Calculated properties

With r²SCAN on HSE06 geometries, we obtain for the La-H pair (La$_{Hf}$–H$_{i}$) in baddeleyite-type hafnia (charge -1, spin 1/2, about C1 symmetry, nucleus: Hf with 7 O at 2.03 to 2.26 Å and 1 H at 2.37 Å, with the most spin) (remark: this charge is never the stable one) a net spin within the atom's Voronoi cell of 0.295 electrons. Calculations on an Ag substitutional (Ag$_{Si}$) in c-silicon (charge -2, spin 1/2, about C1 symmetry, nucleus: Si with 4 Si at 2.36 to 2.37 Å, 5.84 Å from the atom with the most spin) with r²SCAN on HSE06 geometries yield a net spin within the atom's Voronoi cell of 0.037 electrons. Calculations on the O-vacancy pair (O$_{C}$–V$_{C}$) in 3C-silicon carbide (3C polytype, charge +1, spin 1/2, about Cs symmetry, nucleus: Si with 4 C at 1.88 to 1.89 Å, 3.05 Å from the atom with the most spin, mean of 2 alike) with PBEsol on HSE06 geometries yield a net spin within the atom's Voronoi cell of 0.013 electrons. With PBEsol on HSE06 geometries, we obtain for Fe at the Si position (Fe$_{Si}$) in alpha-quartz silica (P3$_2$21) (charge -2, spin 2, about C2 symmetry, nucleus: Si with 4 O at 1.55 to 1.65 Å, 3.14 Å from the atom with the most spin, mean of 2 alike) a net spin within the atom's Voronoi cell of 0.012 electrons.